- RhF4 (#43): r2SCAN electron density of states mass 3.3 m_e, effective density of conduction states at 300 K 1.5e+20 per cm³, distance to the next conduction band of its spin 0.22 eV, distance to the conduction bottom of the other spin 1.45 eV, hole mass 8.5 m_e, hole density of states mass 7.6 m_e
- Co2V2O7 (#14): r2SCAN+U electron density of states mass 16 m_e, effective density of conduction states at 300 K 1.7e+21 per cm³, distance to the next conduction band of its spin 0.00 eV, hole mass 8.9 m_e, hole density of states mass 12 m_e, effective density of valence states at 300 K 1.1e+21 per cm³
- Sr2Ta2O7 (Cmc21): r2SCAN electron density of states mass 1.1 m_e, effective density of conduction states at 300 K 2.7e+19 per cm³, distance to the next conduction band 0.22 eV, hole mass 2.9 m_e, hole density of states mass 6.0 m_e, effective density of valence states at 300 K 3.7e+20 per cm³
- LaP6N12H4 (#39): r2SCAN electron density of states mass 2.2 m_e, effective density of conduction states at 300 K 8.2e+19 per cm³, distance to the next conduction band of its spin 0.00 eV, distance to the conduction bottom of the other spin 0.21 eV, hole mass 2.8 m_e, hole density of states mass 2.0 m_e
- Tl2GaVCl6 (#2): r2SCAN+U+rVV10 electron density of states mass 4.8 m_e, effective density of conduction states at 300 K 2.7e+20 per cm³, distance to the next conduction band of its spin 1.15 eV, hole mass 2.1 m_e, hole density of states mass 3.4 m_e, effective density of valence states at 300 K 1.6e+20 per cm³
- Cs3PuCl7 (#8): r2SCAN+rVV10 electron density of states mass 14 m_e, effective density of conduction states at 300 K 1.3e+21 per cm³, distance to the next conduction band of its spin 0.35 eV, distance to the conduction bottom of the other spin 1.02 eV, hole mass 12 m_e, hole density of states mass 9.7 m_e
- C7H7N3OS (#2): r2SCAN+rVV10 electron density of states mass 8.9 m_e, effective density of conduction states at 300 K 6.6e+20 per cm³, distance to the next conduction band 0.17 eV, hole mass 4.9 m_e, hole density of states mass 6.4 m_e, effective density of valence states at 300 K 4.1e+20 per cm³
- AgIn5Te8 (C2): r2SCAN+rVV10 electron density of states mass 0.14 m_e, effective density of conduction states at 300 K 1.3e+18 per cm³, distance to the next conduction band 0.66 eV, hole mass 0.57 m_e, hole density of states mass 0.72 m_e, effective density of valence states at 300 K 1.5e+19 per cm³
- Hf2ON2 (#1): r2SCAN electron density of states mass 0.66 m_e, effective density of conduction states at 300 K 1.3e+19 per cm³, distance to the next conduction band 0.64 eV, hole mass 2.6 m_e, hole density of states mass 4.5 m_e, effective density of valence states at 300 K 2.4e+20 per cm³
- C6H8CoO4 (#13): r2SCAN+rVV10 electron density of states mass 24 m_e, effective density of conduction states at 300 K 2.9e+21 per cm³, distance to the next conduction band of its spin 0.00 eV, hole density of states mass 34 m_e, effective density of valence states at 300 K 5.1e+21 per cm³, distance to the next valence band of its spin 0.00 eV
- KLaPuCl6 (P-31c): r2SCAN+rVV10 electron density of states mass 15 m_e, effective density of conduction states at 300 K 1.5e+21 per cm³, distance to the next conduction band of its spin 0.00 eV, distance to the conduction bottom of the other spin 0.14 eV, hole density of states mass 25 m_e, effective density of valence states at 300 K 3.2e+21 per cm³
- Tl4WO5 (I4/m): r2SCAN electron density of states mass 3.8 m_e, effective density of conduction states at 300 K 1.9e+20 per cm³, distance to the next conduction band 0.05 eV, hole mass 0.75 m_e, hole density of states mass 1.2 m_e, effective density of valence states at 300 K 3.4e+19 per cm³
- LaAsO4 (#88): r2SCAN electron density of states mass 1.1 m_e, effective density of conduction states at 300 K 3e+19 per cm³, distance to the next conduction band 0.45 eV, hole mass 6.4 m_e, hole density of states mass 12 m_e, effective density of valence states at 300 K 1e+21 per cm³
- monoclinic BiCrO3: r2SCAN+U electron density of states mass 0.41 m_e, effective density of conduction states at 300 K 6.7e+18 per cm³, distance to the next conduction band of its spin 0.44 eV, hole mass 3.1 m_e, hole density of states mass 3.9 m_e, effective density of valence states at 300 K 1.9e+20 per cm³
- Gd3MnGaS7 (#173): r2SCAN electron density of states mass 7.5 m_e, effective density of conduction states at 300 K 5.1e+20 per cm³, distance to the next conduction band of its spin 0.00 eV, hole mass 4.8 m_e, hole density of states mass 5.8 m_e, effective density of valence states at 300 K 3.5e+20 per cm³
- RbTlGa2Cl8 (#148): r2SCAN+rVV10 electron density of states mass 1.1 m_e, effective density of conduction states at 300 K 2.8e+19 per cm³, distance to the next conduction band 0.26 eV, hole mass 8.1 m_e, hole density of states mass 13 m_e, effective density of valence states at 300 K 1.2e+21 per cm³
- Na3Ce3ThS8 (#166): r2SCAN+rVV10 electron density of states mass 11 m_e, effective density of conduction states at 300 K 8.6e+20 per cm³, distance to the next conduction band of its spin 0.00 eV, distance to the conduction bottom of the other spin 0.04 eV, hole density of states mass 19 m_e, effective density of valence states at 300 K 2e+21 per cm³
- Fe17O18 (P-1): r2SCAN+U electron density of states mass 21 m_e, effective density of conduction states at 300 K 2.5e+21 per cm³, distance to the next conduction band of its spin 0.00 eV, hole density of states mass 26 m_e, effective density of valence states at 300 K 3.3e+21 per cm³, distance to the next valence band of its spin 0.00 eV
- Cs2GdYS4 (P-3m1): r2SCAN+rVV10 electron density of states mass 0.98 m_e, effective density of conduction states at 300 K 2.5e+19 per cm³, distance to the next conduction band of its spin 0.03 eV, hole mass 1.5 m_e, hole density of states mass 3.4 m_e, effective density of valence states at 300 K 1.6e+20 per cm³
- RaHf(BO3)2 (#167): r2SCAN electron density of states mass 1.2 m_e, effective density of conduction states at 300 K 3.2e+19 per cm³, distance to the next conduction band 0.00 eV, hole mass 2.0 m_e, hole density of states mass 2.3 m_e, effective density of valence states at 300 K 8.9e+19 per cm³
- C18H9BBrF2N3 (#2): r2SCAN+rVV10 electron density of states mass 6.7 m_e, effective density of conduction states at 300 K 4.4e+20 per cm³, distance to the next conduction band 0.05 eV, hole mass 3.3 m_e, hole density of states mass 6.1 m_e, effective density of valence states at 300 K 3.8e+20 per cm³
- CuCdVO4 (#63): r2SCAN electron density of states mass 9.5 m_e, effective density of conduction states at 300 K 7.4e+20 per cm³, distance to the next conduction band 0.09 eV, hole mass 2.1 m_e, hole density of states mass 3.3 m_e, effective density of valence states at 300 K 1.5e+20 per cm³
- Rb3K2PuO6 (#12): r2SCAN electron density of states mass 15 m_e, effective density of conduction states at 300 K 1.4e+21 per cm³, distance to the next conduction band of its spin 0.00 eV, distance to the conduction bottom of the other spin 0.17 eV, hole mass 6.6 m_e, hole density of states mass 8.6 m_e
- K3Y2NpS6 (#12): r2SCAN+rVV10 electron density of states mass 1.4 m_e, effective density of conduction states at 300 K 4.2e+19 per cm³, distance to the next conduction band of its spin 0.24 eV, hole mass 9.4 m_e, hole density of states mass 7.7 m_e, effective density of valence states at 300 K 5.3e+20 per cm³
- Be2CoBr6 (#15): r2SCAN+U+rVV10 electron density of states mass 23 m_e, effective density of conduction states at 300 K 2.7e+21 per cm³, distance to the next conduction band of its spin 0.04 eV, hole mass 3.9 m_e, hole density of states mass 8.1 m_e, effective density of valence states at 300 K 5.7e+20 per cm³
- AgNiIrF6 (#163): r2SCAN+U electron density of states mass 0.57 m_e, effective density of conduction states at 300 K 1.1e+19 per cm³, distance to the next conduction band of its spin 0.53 eV, hole mass 7.9 m_e, hole density of states mass 11 m_e, effective density of valence states at 300 K 9.8e+20 per cm³
- NaAsF6 (#225): r2SCAN electron density of states mass 0.88 m_e, effective density of conduction states at 300 K 2.1e+19 per cm³, distance to the next conduction band 3.80 eV, hole mass 8.5 m_e, hole density of states mass 26 m_e, effective density of valence states at 300 K 3.4e+21 per cm³
- Fr5RbF6 (C2/m): r2SCAN electron density of states mass 0.35 m_e, effective density of conduction states at 300 K 5.3e+18 per cm³, distance to the next conduction band 1.56 eV, hole mass 2.5 m_e, hole density of states mass 7.6 m_e, effective density of valence states at 300 K 5.3e+20 per cm³
- kröhnkite-type Na2Cd(SO4)2·2H2O: r2SCAN electron density of states mass 0.58 m_e, effective density of conduction states at 300 K 1.1e+19 per cm³, distance to the next conduction band 0.54 eV, hole mass 3.7 m_e, hole density of states mass 3.5 m_e, effective density of valence states at 300 K 1.6e+20 per cm³
- Cs2NaTl3Br6 (#12): r2SCAN+rVV10 electron density of states mass 0.49 m_e, effective density of conduction states at 300 K 8.5e+18 per cm³, distance to the next conduction band 1.00 eV, hole mass 2.7 m_e, hole density of states mass 4.4 m_e, effective density of valence states at 300 K 2.3e+20 per cm³
- RbSc5S8 (#12): r2SCAN electron density of states mass 2.9 m_e, effective density of conduction states at 300 K 1.3e+20 per cm³, distance to the next conduction band 0.25 eV, hole mass 0.78 m_e, hole density of states mass 1.5 m_e, effective density of valence states at 300 K 4.7e+19 per cm³
- Rb3Sm2AcTe6 (#12): r2SCAN+rVV10 electron density of states mass 1.2 m_e, effective density of conduction states at 300 K 3.3e+19 per cm³, distance to the next conduction band 0.24 eV, hole mass 0.65 m_e, hole density of states mass 1.2 m_e, effective density of valence states at 300 K 3.2e+19 per cm³